First-principles data

PBEsol run on anatase TiO2 with 1 Mg for Ti and 2 Ta for Ti in 16 formula units, lowest arrangement found, stress-free, space group P-4m2, the ideal anatase cell's axes a ≤ b (remark: the same calculation in r2SCAN+rVV10 missed its lab check) finished: soft phonon frequency for polarization along a = 100 1/cm, frequency of the b-polarised soft phonon = 100 1/cm, soft-mode frequency ω_s in the c direction = 313 1/cm, relative contribution of the soft mode to the lattice dielectric constant along a = 0.14, fractional soft-mode contribution to ε_ion along b = 0.14, relative weight of the soft mode in the phonon part of the permittivity (E ∥ c) = 0.52